First-principles data

Q: What does r²SCAN+rVV10 give for the 119Sn Mössbauer resonance in BiSnIn2 (Pmmn)?
A: The isomer shift against CaSnO3 or SnO2 (Sn) is 2.56 mm/s, the quadrupole splitting (Sn) is 0.90 mm/s, the field gradient Vzz (Sn) is -10.7 ×10²¹ V/m² and the field gradient's asymmetry (Sn) is 0.34.

Task: estimate the DFT-r2SCAN result for the 119Sn Mössbauer spectrum of Sr2Sn3O8 (P63mc).
Answer: isomer shift against CaSnO3 or SnO2 (Sn) 0.25 mm/s, quadrupole splitting (Sn) -1.21 mm/s, field gradient Vzz (Sn) 14.6 ×10²¹ V/m² and field gradient's asymmetry (Sn) 0.17